DFT results

| compound | space group | theory | shear modulus of elasticity [GPa] | E-modulus [GPa] |
|---|---|---|---|---|
| alpha-MnO2 | - | r2SCAN+U | 51 | 136 |
| monoclinic Sc3AsTe2 | #12 | r2SCAN+rVV10 | 46 | 115 |
| hexagonal V4GaC3 | #194 | r2SCAN | 174 | 420 |
| ThOSe | P4/nmm | r2SCAN+rVV10 | 67 | 171 |
| monoclinic Hg3(AsO4)2 | #14 | r2SCAN | 20 | 53 |
| rhombohedral TlCuF6 | #148 | r2SCAN+U | 25 | 62 |
| tetragonal Ca2InGe2 | #127 | PBEsol | 36 | 88 |
| tetragonal NaNi4As3 | #123 | r2SCAN | 39 | 103 |